Calculated properties

[RPBE + transition-state theory with a kT/h prefactor] O dangling bond (single Si back-bond) near SiO2 on Si(001), model no. 3, 5.3 Å into the amorphous SiO2 from interface 1, total charge 0, reaction: O-H → bare O + H on a nearby anion (remark: one path at one site in one model; not checked against measurements): log10(k_f/s⁻¹) with zero-point energy correction at 125 °C = -19.9, log10(k_f/s⁻¹) with zero-point energy correction at 400 °C = -6.3, log10 k_−1 (k_−1 in s⁻¹, reverse step, ZPE-corrected) at 125 °C = 9.3, log10 k_−1 (k_−1 in s⁻¹, reverse step, ZPE-corrected) at 400 °C = 11.0